Computed values

Crystal & Case & Theory & Remark & N-H bond length (charge state 0) [Å] & Harmonic N-H stretch wavenumber (charge state 0) [cm-1] & Anharmonic N-H stretch wavenumber (charge state 0) [cm-1] & Harmonic N-D stretch wavenumber (charge state 0) [cm-1] & Anharmonic N-D stretch wavenumber (charge state 0) [cm-1] \\
\hline
O vacancy with added NH near the interface of SiO2 on the polar faces of GaN & 0.7 Å deep in a-SiO$_{2}$ on Ga-face GaN (0001), interface 1 & DFT (r2SCAN) & one site in one model; this method missed its lab check & 1.025 & 3365 & 3199 & 2459 & 2370 \\